First-principles data

With DFT (r2SCAN), we obtain for ZrN (space group Fm-3m) ([111] tensile deformation with full transverse and shear relaxation) a transverse strain (perpendicular to the load and to [1-10], at 15% tensile strain) of -3.2 % and a transverse strain (perpendicular to the load and to [1-10], at 17.5% tensile strain) of -3.5 %.
With DFT (r2SCAN), we obtain for SiC (space group P63mc) (6H polytype, in tension along [0001], other stresses relaxed) a transverse strain (along [2-1-10], at 1% tensile strain) of -0.1 %, a transverse strain (along [2-1-10], at 2.5% tensile strain) of -0.2 %, a transverse strain (along [2-1-10], at 5% tensile strain) of -0.3 %, a transverse strain (along [2-1-10], at 7.5% tensile strain) of -0.4 %, a transverse strain (along [2-1-10], at 10% tensile strain) of -0.4 % and a transverse strain (along [2-1-10], at 12.5% tensile strain) of -0.4 %.